Calculated properties

## amorphous InGaZnO4 (a-InGaZnO4), O atom (bonded to 2 Ga and 2 Zn; 2.75 Å from the defect) at interstitial H (charge +1; as a hydroxyl; nearest metals Zn at 2.3 Å, Zn at 2.3 Å, Zn at 2.5 Å, In at 2.6 Å and Ga at 2.9 Å)
DFT (r2SCAN) results
remark: such values missed their lab check; a learned potential made the glass
C_Q(¹⁷O): 2.74 MHz
electric field gradient asymmetry parameter: 0.49